Cs2SnCl2I2 (I4/mmm), +1.6% biaxial strain in the (100) plane | PET-OMAD-S+D3(BJ) (machine-learned potential) | lowest optical phonon frequency at Γ (imaginary shown as negative): 24.74 cm^-1